Calculated properties

1. In at the Σ13 (431)[-111] symmetric tilt grain boundary in bcc Mo, substituting on the most open Mo site, one solute atom per 1.01 nm²: r2SCAN (remark: this method missed its lab check) segregation energy from substitutional solution in bulk molybdenum (negative when the solute is bound) -0.79 eV